First-principles data

Sc2Al3BN6 (space group #8)
functional: revPBE
remark: doubtful: it includes the strain energy of another functional's geometry
energy of formation: -1.04 eV/atom